r2SCAN-D4/SMD//B3LYP-D4 gives the aqueous cleavage of the In-N bond of [In(OH)3-NH2]⁻ (a cluster model of InN in an alkali) by OH⁻ (3 further explicit waters, etchant at 1 mol/L, hydrolysis) (remark: this method missed its lab check; the change with temperature is unreliable; continuum solvation is poor at so high a charge; the metal has fewer neighbors than in many solids, so may react far more easily than its film; the metal may hold too few waters; ωB97M-V's barriers on metals are below measured ones) a log10 of the Eyring rate constant per bond (s⁻¹) at 80 °C and 1 M etchant of 9.4. r2SCAN-D4/SMD//B3LYP-D4 predicts that the aqueous cleavage of the Ge-O bond of GeH2(GeH3)-OH (a cluster model of germanium) by HF with H3O⁺ (explicit solvation by 3 extra waters, 1 molar etchant in preassociated form, associative channel) (remark: this method missed its lab check; the change with temperature is unreliable; rough, as its top isn't a saddle) has a lg(k/s⁻¹) per bond from Eyring theory at 80 °C and c(preassociated etchant) = 1 mol/L of 8.8. LC-ωPBE-D3(BJ)/SMD//B3LYP-D4 gives HF-induced Si–C bond scission in Si(OH)2F–CH3 (low-k OSG cluster model) in water (microsolvated by 3 extra waters, 1 mol/L etchant, associative route) (remark: this method missed its lab check; the change with temperature is unreliable) a log10 of the Eyring rate constant per bond (s⁻¹) at 80 °C and 1 M etchant of -11.1. PBE0-D3(BJ)/SMD//B3LYP-D4 predicts that the aqueous cleavage of the Si-O bond of Si(CH3)-O at a corner of the cage Si4O6, whose other corners bear H (a cluster model of a low-k organosilicate) by OH⁻ (microsolvated by 3 extra waters, 1 mol/L etchant, associative route) (remark: this method missed its lab check; the change with temperature is unreliable) has a log10 of the Eyring rate constant per bond (s⁻¹) at 80 °C and 1 M etchant of 3.1. ωB97M-V/C-PCM//B3LYP-D4 gives the aqueous cleavage of the Si-O bond of Si(OSiH3)2F-OSiH3 (a cluster model of SiO2) by water (helped by ethylenediamine) (3 further explicit waters, etchant at 1 mol/L, associative path) (remark: this method missed its lab check; the change with temperature is unreliable) a log10 of the Eyring rate constant per bond (s⁻¹) at 80 °C and 1 M etchant of 4.9. ωB97M-V/C-PCM//B3LYP-D4 predicts that HF2⁻ attack on an Y(OH)2(H2O)-OY(OH)2(H2O) cluster representing Y2O3 with Y–O bond rupture in aqueous medium (3 extra explicit H2O, [etchant] = 1 M, incoming ligand coordinates to the metal first) (remark: this method missed its lab check; the change with temperature is unreliable; the metal has fewer neighbors than in many solids, so may react far more easily than its film; the metal may hold too few waters; ωB97M-V's barriers on metals are below measured ones; forms with a further bridge, which can be much lower, were left out) has a log10 of the Eyring rate constant per bond (s⁻¹) at 80 °C and 1 M etchant of 3.2. ωB97M-V/C-PCM//B3LYP-D4 predicts that the aqueous cleavage of the B-O bond of [B(OH)2F-OSiH3]⁻ (a cluster model of borosilicate glass) by water (3 further explicit waters, in pure water, dissociative path) (remark: this method missed its lab check; the change with temperature is unreliable) has a log10 k (Eyring, per bond, k in s⁻¹, 80 °C, pure water) of 3.5 and a log10 k (Eyring, per bond, k in s⁻¹, 160 °C, pure water) of 3.8. r2SCAN-D4/SMD//B3LYP-D4 gives the cleavage of the In–O bond by HBr in water for the In(OH)2(H2O)-OIn(OH)2(H2O) cluster model of In2O3 (via initial addition of the incoming ligand to the metal, 1 M etchant as a preformed complex, 3 added explicit waters) (remark: this method missed its lab check; the change with temperature is unreliable; a structure keeps a stray imaginary mode; the metal has fewer neighbors than in many solids, so may react far more easily than its film; the metal may hold too few waters; ωB97M-V's barriers on metals are below measured ones; forms with a further bridge, which can be much lower, were left out) a lg(k/s⁻¹) per bond from Eyring theory at 80 °C and c(preassociated etchant) = 1 mol/L of 8.3.